Computed values

PbHBrF2 in P21/m / r2SCAN shifted to the HSE06 gap / n∞ 2.01 / optical permittivity ε_opt 4.04 / RI at 589 nm 2.07 / optical anisotropy Δn in the long-wavelength limit 0.191 / birefringence (λ = 589 nm) 0.224 / Abbe number 22
Li8N2Te in I4_1md / r2SCAN shifted to the HSE06 gap / n∞ 2.30 / optical permittivity ε_opt 5.27 / RI at 589 nm 2.44 / optical anisotropy Δn in the long-wavelength limit 0.001 / birefringence (λ = 589 nm) 0.005 / Abbe number 12
CsKNaAs in P-3m1 / r2SCAN+rVV10 shifted to the HSE06 gap / n∞ 2.59 / optical permittivity ε_opt 6.72 / RI at 589 nm 2.92 / optical anisotropy Δn in the long-wavelength limit 0.050 / birefringence (λ = 589 nm) 0.068 / optical absorption edge at 1 μm⁻¹ (direct transitions only) 1.13 eV
C14H17ClN2OS2 in P-1 / r2SCAN+rVV10 shifted to the HSE06 gap / n∞ 1.82 / optical permittivity ε_opt 3.30 / RI at 589 nm 1.87 / optical anisotropy Δn in the long-wavelength limit 0.262 / birefringence (λ = 589 nm) 0.307 / Abbe number 21
C7H3ClN4 in P21/c / r2SCAN+rVV10 shifted to the HSE06 gap / n∞ 1.95 / optical permittivity ε_opt 3.78 / RI at 589 nm 2.11 / optical anisotropy Δn in the long-wavelength limit 0.484 / birefringence (λ = 589 nm) 0.732 / optical absorption edge at 1 μm⁻¹ (direct transitions only) 2.73 eV
ZnAsF5 in C2/c / r2SCAN shifted to the HSE06 gap / n∞ 1.58 / optical permittivity ε_opt 2.50 / RI at 589 nm 1.60 / optical anisotropy Δn in the long-wavelength limit 0.108 / birefringence (λ = 589 nm) 0.115 / Abbe number 51
ZrFeIrAl in F-43m / r2SCAN shifted to the HSE06 gap / n∞ 4.57 / optical permittivity ε_opt 20.8 / RI at 589 nm 5.88 / optical absorption edge at 1 μm⁻¹ (direct transitions only) 1.65 eV / calculated absorption threshold measured from the band-gap energy 0.03 eV / optical absorption edge at 10 μm⁻¹ (direct transitions only) 1.71 eV
Tl2GaPaF8 in I-4m2 / r2SCAN shifted to the HSE06 gap / n∞ 1.77 / optical permittivity ε_opt 3.12 / RI at 589 nm 1.81 / optical anisotropy Δn in the long-wavelength limit 0.004 / birefringence (λ = 589 nm) 0.005 / Abbe number 25
CsBiHg2S4 in I222 / r2SCAN+rVV10 shifted to the HSE06 gap / n∞ 2.51 / optical permittivity ε_opt 6.28 / RI at 589 nm 2.90 / optical anisotropy Δn in the long-wavelength limit 0.428 / birefringence (λ = 589 nm) 0.587 / optical absorption edge at 1 μm⁻¹ (direct transitions only) 2.16 eV
SiBrCl in Cc / r2SCAN+rVV10 shifted to the HSE06 gap / n∞ 1.85 / optical permittivity ε_opt 3.42 / RI at 589 nm 1.94 / optical anisotropy Δn in the long-wavelength limit 0.082 / birefringence (λ = 589 nm) 0.222 / optical absorption edge at 1 μm⁻¹ (direct transitions only) 2.71 eV
Cs2TiSe4 in C2/m / r2SCAN+rVV10 shifted to the HSE06 gap / n∞ 2.22 / optical permittivity ε_opt 4.94 / RI at 589 nm 2.44 / optical anisotropy Δn in the long-wavelength limit 0.371 / birefringence (λ = 589 nm) 0.533 / optical absorption edge at 1 μm⁻¹ (direct transitions only) 2.66 eV
BaRu(AsO4)2 in P-3 / r2SCAN shifted to the HSE06 gap / n∞ 2.04 / optical permittivity ε_opt 4.15 / RI at 589 nm 1.95 / optical anisotropy Δn in the long-wavelength limit 0.162 / birefringence (λ = 589 nm) 0.970 / optical absorption edge at 1 μm⁻¹ (direct transitions only) 1.93 eV
C5H8N2O3 in P21 / r2SCAN+rVV10 shifted to the HSE06 gap / n∞ 1.64 / optical permittivity ε_opt 2.70 / RI at 589 nm 1.66 / optical anisotropy Δn in the long-wavelength limit 0.255 / birefringence (λ = 589 nm) 0.276 / Abbe number 50
C12H10CuIN4 in P-1 / r2SCAN+rVV10 shifted to the HSE06 gap / n∞ 1.85 / optical permittivity ε_opt 3.44 / RI at 589 nm 1.91 / optical anisotropy Δn in the long-wavelength limit 0.380 / birefringence (λ = 589 nm) 0.422 / Abbe number 19
Li3FeV(PO4)2(OH)2 in P1 / r2SCAN+U shifted to the HSE06 gap / n∞ 1.72 / optical permittivity ε_opt 2.96 / RI at 589 nm 1.75 / optical anisotropy Δn in the long-wavelength limit 0.065 / birefringence (λ = 589 nm) 0.094 / optical absorption edge at 1 μm⁻¹ (direct transitions only) 3.43 eV
BaB2Se4 in Cccm / r2SCAN+rVV10 shifted to the HSE06 gap / n∞ 2.30 / optical permittivity ε_opt 5.30 / RI at 589 nm 2.40 / optical anisotropy Δn in the long-wavelength limit 0.143 / birefringence (λ = 589 nm) 0.165 / optical absorption edge at 1 μm⁻¹ (direct transitions only) 3.65 eV
ScPSe4 in C2/m / r2SCAN+rVV10 shifted to the HSE06 gap / n∞ 2.70 / optical permittivity ε_opt 7.30 / RI at 589 nm 3.25 / optical anisotropy Δn in the long-wavelength limit 0.339 / birefringence (λ = 589 nm) 0.787 / optical absorption edge at 1 μm⁻¹ (direct transitions only) 1.97 eV
Zr(AsO4)F in C2/m / r2SCAN shifted to the HSE06 gap / n∞ 1.80 / optical permittivity ε_opt 3.25 / RI at 589 nm 1.83 / optical anisotropy Δn in the long-wavelength limit 0.062 / birefringence (λ = 589 nm) 0.065 / Abbe number 47
Fr3Am(PO4)2 in P-3m1 / r2SCAN shifted to the HSE06 gap / n∞ 1.68 / optical permittivity ε_opt 2.82 / RI at 589 nm 1.69 / optical anisotropy Δn in the long-wavelength limit 0.024 / birefringence (λ = 589 nm) 0.025 / Abbe number 68
CsAlP2Se3S4 in C2 / r2SCAN+rVV10 shifted to the HSE06 gap / n∞ 2.26 / optical permittivity ε_opt 5.11 / RI at 589 nm 2.38 / optical anisotropy Δn in the long-wavelength limit 0.195 / birefringence (λ = 589 nm) 0.257 / Abbe number 13
Ag4HfSe4 in I-42m / r2SCAN+rVV10 shifted to the HSE06 gap / n∞ 2.57 / optical permittivity ε_opt 6.62 / RI at 589 nm 2.82 / optical anisotropy Δn in the long-wavelength limit 0.033 / birefringence (λ = 589 nm) 0.027 / optical absorption edge at 1 μm⁻¹ (direct transitions only) 2.34 eV
Mn5Si2O10 in P21/c / r2SCAN+U shifted to the HSE06 gap / n∞ 1.93 / optical permittivity ε_opt 3.72 / RI at 589 nm 2.01 / optical anisotropy Δn in the long-wavelength limit 0.073 / birefringence (λ = 589 nm) 0.077 / Abbe number 10
AgInTeS4 in Imma / r2SCAN shifted to the HSE06 gap / n∞ 3.24 / optical permittivity ε_opt 10.5 / RI at 589 nm 3.94 / optical anisotropy Δn in the long-wavelength limit 0.124 / birefringence (λ = 589 nm) 0.585 / optical absorption edge at 1 μm⁻¹ (direct transitions only) 1.53 eV
Ca2LaAgS4 in P2/m / r2SCAN shifted to the HSE06 gap / n∞ 2.33 / optical permittivity ε_opt 5.42 / RI at 589 nm 2.45 / optical anisotropy Δn in the long-wavelength limit 0.055 / birefringence (λ = 589 nm) 0.064 / optical absorption edge at 1 μm⁻¹ (direct transitions only) 3.28 eV